Crystal & Symmetry & System & Method & Remark & Result \\
\hline
h-BN-like GaN with 33.3% La substitution on the cation sublattice, layers constrained to be planar & - & lattice-matched in plane to wurtzite (0001), biaxially strained by +3%, one SQS supercell (Ga32La16N48) & r²SCAN+rVV10 & not checked against measurements & energy relative to the wurtzite film 271.6 meV per formula unit \\
gaseous NbBr3 & - & - & PBE0-D3(BJ) & - & shortest Nb-Br distance (centre to ligand) 2.407 Å; longest Nb-Br distance (centre to ligand) 2.427 Å; intrinsic atomic orbital charge on the central Nb 0.92 e; Bader charge on the central Nb 1.59 e \\
c-boron phosphide & - & Sb substituting for B (Sb_{B}), defect charge +1, spin moment 1 μB, phonon-electron scattering not included & r²SCAN + T-matrix and Boltzmann transport & this method missed its lab check on dopants that give free carriers; leaves out scattering by the defect's spin or reorientation & threshold defect concentration (lowering the lattice thermal conductivity at 300 K by 10%) 1.6e+18 cm⁻³; threshold defect concentration (lowering the lattice thermal conductivity at 300 K by 50%) 2.9e+19 cm⁻³ \\
HCl adsorbed on Co/Si-terminated CoSi(100) precovered with 16.2 Si per nm² & - & 1.17 nm² cell & optB88-vdW//rev-vdW-DF2 & the same calculation in rev-vdW-DF2 missed its lab check on clean surfaces; the surface itself rearranges; the layer rearranges into a lower form than its reference; the layer is metastable & adsorption energy (negative if bound) -0.86 eV \\
wurtzite Al0.75Sc0.25N with Lu on 4.17% of the cation sites & - & stress-free, one quasi-random Al34Sc12Lu2N48 cell & PBEsol & - & static permittivity perpendicular to c (at fixed strain) 9.80; static permittivity along c (at fixed strain) 13.18 \\
Cl/Si(001)-(2×1) with one subsurface Ge atom under the active site & - & reaction GeH4(g) + Cl* → H* + GeH3Cl(g) (exchange with a surface group; the two bonds swap partners) at a surface Si atom, cell cross-section 2.36 nm² parallel to the surface & r²SCAN+rVV10 & - & zero-point correction to the activation barrier (from the adsorbed state) 0.00 eV; zero-point correction to the transition-state energy (relative to the separated reactants) 0.02 eV; zero-point correction to the adsorption energy before reaction 0.02 eV; zero-point correction to the reaction energy (from the separated reactants to the separated products) 0.03 eV \\
amorphous In-Zn mixed oxide with a molar In-to-Zn ratio of 1:1 & - & Zn atom (neighbours O at 1.93, 1.99 and 1.99 Å; nearest metal Zn at 2.83 Å; 1.96 Å from the defect) at an O vacancy (charge +1; the missing O was bonded to 1 In and 2 Zn; nearest metals Zn at 1.7 Å, Zn at 2.0 Å, In at 2.4 Å, In at 3.4 Å and Zn at 3.6 Å) & r²SCAN & a learned potential made the glass; the structure isn't a minimum in HSE06; it may ionize in a larger cell; this form is never the stable one in HSE06 & net s spin on the atom (in its PAW sphere) 0.039 electrons; net p spin on the atom (in its PAW sphere) 0.044 electrons; net d spin on the atom (in its PAW sphere) 0.008 electrons \\
N_O in amorphous In-Ga-Zn-O (In:Ga:Zn = 1:4:1) & - & EF = EC, relative to ½N2 and ½O2, O site with neighbors Zn (1.96 Å), Zn (1.98 Å), Ga (2.02 Å) and In (2.17 Å) in the pristine host & DD-PBE0 & a learned potential made the glass; not checked against measurements, and a related check on crystals missed; one site in one model; includes a lasting rearrangement of the glass & formation energy (charge +1) 6.05 eV \\
bare (100) surface of TiN & - & ordered monolayer of the sulfonic acid C12H26O3S (R-SO3H → RSO3* + ½ H2, R = dodecyl), coverage 3.2 molecules nm⁻², 2 per surface cell & BEEF-vdW on rev-vdW-DF2 geometries & this kind of calculation missed its lab check; such changes were mostly too negative & change in work function on coating 1.06 eV \\
second transition state in the aqueous oxidation of the Ga-P bond of Ga(OH)2(H2O)-PH2 (a cluster model of GaP) by HO2⁻ & - & 3 further explicit waters, etchant at 1 mol/L, multistep oxidation; at this point: 2 H transfers & ωB97M-V/SMD//B3LYP-D4 & - & Ga-P Wiberg bond order (bond to the leaving group) 0.65; intrinsic atomic orbital charge on the central Ga 1.14 e; intrinsic atomic orbital charge on the leaving P 0.84 e \\
ZrF4 (β polymorph), (100) surface & - & ligand transfer F* + Si(CH3)4 → CH3* + SiF(CH3)3, which hands CH3 to a top Zr atom (originally bonded to 6 F), simulation cell with a 1.54 nm² cross-section parallel to the surface & ωB97M-V//r²SCAN+rVV10 & r2SCAN+rVV10 missed its lab check on barriers; a lower path may exist & activation barrier (from the adsorbed state) 1.48 eV; transition-state energy (relative to the separated reactants) 0.95 eV; reverse barrier (from the adsorbed products) 1.26 eV; overall barrier (largest rise from any state to a later one, desorption included) 1.48 eV \\
Ir6Sn5B2 & P-62m, #189 & r2SCAN lattice parameters and atomic positions & r²SCAN + Boltzmann transport with a constant mean free path & this method missed its lab check; the bands' parts of the mean Hall coefficient nearly cancel, so unequal scattering could change even its sign & ordinary weak-field Hall coefficient at 295 K (negative if electron-like) (field along a) 2.38 ×10⁻¹⁰ m³/C; ordinary weak-field Hall coefficient at 295 K (negative if electron-like) (field along c) -0.055 ×10⁻¹⁰ m³/C; ordinary weak-field Hall coefficient at 295 K (negative if electron-like) (averaged over directions) 1.56 ×10⁻¹⁰ m³/C \\